- ordered Ge0.5Sn2.5N4 (space group Pm, no. 6): DFT-LDA ρ_calc 6.034 g/cm^3, average nearest-neighbor distance 1.964 angstrom, cell parameter a 8.509 angstrom, lattice constant b 3.347 angstrom, c-axis lattice parameter 8.620 angstrom, β angle of the conventional unit cell 119.3 °
- Cd4 Gd6 Ni13 (space group Im-3m, no. 229): PBE+U cell parameter a 9.237 angstrom
- Ag1 Cl6 Cs2 Y1 (space group Fm-3m, no. 225): DFT (PBEsol) (remark: without LO-TO splitting) maximum zone-center phonon frequency (no LO-TO splitting) 296 1/cm
- SnGeSb2Te5 (space group Cm), +2% uniaxial strain along [001], other dimensions held: r2SCAN meta-GGA strain energy per atom 1.336 meV/atom, tension-positive uniaxial stress 0.660 GPa
- pyrite-type PtP2 (space group Pa-3, no. 205): DFT (PBEsol) calculated minimum direct band gap 1.555 eV
- W2MoCrC4 (space group Pmm2), Pmm2 order with 67% unlike pairs: DFT-LDA DOS near EF (about ±0.4 eV) 0.249 states/eV per atom
- C1 Mo1 Si1 Zr1 (space group R3m, no. 160): PET-MAD-S 1.6 (machine-learned potential) lowest zone-centre optic mode frequency (negative when imaginary) 175.0 1/cm
- Bi1 Sb1 Se3, two-dimensional crystal, strained +1.2% along both in-plane axes: DFT (PBEsol) lowest zone-centre optic mode frequency (negative when imaginary) 44.82 1/cm